Crystal & Case & Method & Remark & Result \\
\hline
Si(110) with adsorbed H covering the rest of the surface & band of the bend of SiH bonded to three Si (8 modes per cell) at the reacting site after the step SnCl4(g) → SnCl3* + Cl* (at two bonded surface atoms (bare Si and bare Si)), 1.3 nm² cell & DFT (PBEsol) & not checked against measurements; the product may have lower forms; rough, from few k-points & infrared intensity (per cell, summed over both in-plane directions) 2000 km/mol \\
α-cristobalite SiO2(101) surface with 4.9 single silanol groups per nm² & band of the Si-O stretch of OH bonded to Si (mixed with the motion of the slab's own bonds; the higher in wavenumber of 2 such; 2 modes per cell) at the reacting site after the step O-H* + SiMe2(NMe2)2 → O-SiMe(NMe2)2* + CH4, 1.6 nm² cell & r2SCAN+rVV10 & not checked against measurements; the product may have lower forms & infrared intensity (per cell, field normal to the surface) 92 km/mol \\
bare iridium (111) substrate & band of the bend of IrH bonded to 9 Ir and Si (mixed with the rock of SiH2 bonded to three Ir; symmetric Ir-Si stretch of SiH2 bonded to three Ir; 2 modes per cell) at the reacting site before the step SiH3* → SiH2* + H* (earlier: SiH4 dissociates at its bond to H), 1.0 nm² cell & rev-vdW-DF2 & not checked against measurements; one H had left the Si atom beforehand, which the equation doesn't show & infrared intensity (per cell, field normal to the surface) 1.9 km/mol \\
β-Si3N4(0001) functionalized with NH2 at 6.0/nm² and NH at 6.0/nm² & band of the antisymmetric C-H stretch of CH3 bonded to N (mixed with the antisymmetric C-H stretch of CH3 bonded to C; the higher in wavenumber of 2 such; 2 modes per cell) at the reacting site after the step N-H* + Mo(NtBu)2(NMe2)2 → N-Mo(NtBu)2(NMe2)* + HNMe2, 1.5 nm² cell & r2SCAN+rVV10 & not checked against measurements; the product may have lower forms & infrared intensity (per cell, field normal to the surface) 3.6 km/mol \\
bare molybdenum (110) substrate & band of the Si-C stretch of CH3 bonded to Si (one mode per cell) at the reacting site before the step Cl* + SiMe3* → SiMe3Cl (earlier: SiMe3Cl dissociates at its bond to Cl), 1.1 nm² cell & DFT (PBEsol) & not checked against measurements & infrared intensity (per cell, field normal to the surface) 1.8 km/mol \\
bare Ru(0001) & band of the rock of CH3 bonded to N (the highest in wavenumber of 3 such; one mode per cell) at the reacting site before the step NMe2* → NMe* + CH3* (earlier: NMe2 is adsorbed alone), 1.0 nm² cell & DFT (PBEsol) & not checked against measurements & infrared intensity (per cell, field normal to the surface) 3.3 km/mol \\
OH-terminated amorphous InGaZnO4 (6.9 OH nm⁻²) & band of the symmetric Si-Cl stretch of Cl bonded to Si (mixed with the skeletal bend at Si bonded to two Cl, O and Si; the 3rd highest in wavenumber of 3 such; one mode per cell) at the reacting site before the step O-H* + O-Si(SiCl3)Cl2* → (O)2Si(SiCl3)Cl* + HCl (earlier: Si2Cl6 binds at O-H and loses Cl as HCl; SiCl3 = trichlorosilyl), 1.2 nm² cell & rev-vdW-DF2 & not checked against measurements; one small patch, and a learned potential made the glass & infrared intensity (per cell, field normal to the surface) 9.0 km/mol \\
hydroxylated monoclinic HfO2(-111) slab carrying 2.3 bridging and 2.3 terminal OH groups per square nanometer & band of the bend of OH bonded to two Hf (the highest in wavenumber of 6 such; one mode per cell) at the reacting site after the step O-H* + TaCl5 → O-TaCl4* + HCl, 1.3 nm² cell & DFT (PBEsol) & not checked against measurements; the product may have lower forms; rough, from few k-points & infrared intensity (per cell, summed over both in-plane directions) 110 km/mol \\